{"compound": "Sc4CoGe8", "space_group": "Pmm2", "method": "r2SCAN", "imaginary dielectric function ε2 (interband only) at 3 eV": 18, "imaginary dielectric function ε2 (interband only) at 5 eV": 9.9}
{"compound": "Co2RhSi2", "space_group": "P4/mbm", "method": "r2SCAN", "Co–Si nearest-neighbor distance [Å]": 2.32, "Rh–Si nearest-neighbor distance [Å]": 2.49}
{"compound": "β-sodium manganese(III) oxide", "method": "r2SCAN+U", "elastic constant C44 [GPa]": 58.5, "elastic constant C55 [GPa]": 80.8, "elastic constant C66 [GPa]": 54.2}
{"compound": "EuAu2Al2", "space_group": "P4/nmm", "system": "151Eu nuclear gamma resonance (NGR) spectrum", "method": "r2SCAN", "chemical isomer shift of europium with respect to EuF3 [mm/s]": -9.0, "quadrupolar coupling constant at the Eu nucleus [mm/s]": 7.02, "Vzz(Eu) [×10²¹ V/m²]": 5.58, "EFG asymmetry parameter η at the Eu site": 0.01}
{"compound": "ordered Rb1.5K0.5NpSe3", "space_group": "C2/m", "method": "r2SCAN+rVV10", "number of electrons in occupied 4p states per Rb atom": 6.0, "occupied Rb 4p band center relative to the valence band maximum [eV]": -10.67, "number of electrons in occupied 3p states per K atom": 6.0, "occupied K 3p band center relative to the valence band maximum [eV]": -12.75, "number of electrons in occupied 6d states per Np atom": 2.3, "number of electrons in occupied 5f states per Np atom": 3.9}
{"compound": "RbNa2MnBr6", "space_group": "P1", "method": "HSE06", "max. abs. magnetic moment per Mn atom (within atomic spheres) [μ_B]": 3.96}
{"compound": "Sc2CoAl3", "space_group": "P6_3/mmc", "method": "r2SCAN", "bandwidth of hyperbolic dispersion [eV]": 0.00, "absorptive part ε2 of the interband dielectric function averaged from 800 to 2500 nm": 43}
{"compound": "RhGe2Te2Se2", "space_group": "C2/m", "method": "r2SCAN+rVV10", "rhodium 4d density of states at the Fermi energy per eV per rhodium atom": 0.25, "germanium 4s density of states at the Fermi energy per eV per germanium atom": 0.050, "germanium 4p density of states at the Fermi energy per eV per germanium atom": 0.090, "tellurium 5s density of states at the Fermi energy per eV per tellurium atom": 0.011, "tellurium 5p density of states at the Fermi energy per eV per tellurium atom": 0.38, "selenium 4p density of states at the Fermi energy per eV per selenium atom": 0.43}
{"compound": "MnV4S8", "space_group": "C2/m", "method": "r2SCAN", "Vzz(Mn) [×10²¹ V/m²]": -2.09, "EFG asymmetry parameter η at the Mn site": 0.67, "Mn NQCC (absolute value) [MHz]": 16.7, "highest Mn NQR frequency [MHz]": 4.66}
{"compound": "Mg4WRh5", "space_group": "P4/mmm", "method": "r2SCAN", "volume [Å³ per atom]": 14.7}
{"compound": "Y6Pd16Al7", "space_group": "Fm-3m", "method": "r2SCAN", "remark": "metallic, and in good metals electrons carry most of the heat", "B/G ratio": 2.48, "longitudinal sound velocity [km s⁻¹]": 4.85, "shear wave velocity [km s⁻¹]": 2.48, "mean acoustic wave velocity [km s⁻¹]": 2.78, "Debye temperature [K]": 320, "minimum phonon thermal conductivity [W/mK]": 0.82}
{"compound": "Sr2MnTe3", "space_group": "Pnma", "method": "r2SCAN+rVV10", "number of electrons in occupied 3d states per Mn atom": 5.4, "occupied Mn 3d band center relative to the valence band maximum [eV]": -2.95, "number of electrons in occupied 5s states per Te atom": 1.8, "occupied Te 5s band center relative to the valence band maximum [eV]": -10.40, "number of electrons in occupied 5p states per Te atom": 5.2, "occupied Te 5p band center relative to the valence band maximum [eV]": -1.91}
{"compound": "(HCl)(HI)", "space_group": "Cm", "method": "HSE06", "theoretical band-gap energy [eV]": 4.93}
{"compound": "rhodium monoboride", "space_group": "Pnma", "method": "r2SCAN", "imaginary dielectric function ε2 (interband only) at 3 eV": 21, "imaginary dielectric function ε2 (interband only) at 5 eV": 10}
{"compound": "LiBiS2", "space_group": "R-3m", "method": "r2SCAN shifted to the HSE06 gap with spin–orbit coupling", "n(E ⊥ c) at 589 nm": 4.12, "c-axis refractive index at 589 nm": 3.66}
{"compound": "Ca5Ge2Te2", "space_group": "Cmce", "method": "r2SCAN+rVV10", "mean Bader charge on calcium atoms [e]": 1.38, "mean Bader charge on germanium atoms [e]": -1.91, "mean Bader charge on tellurium atoms [e]": -1.54}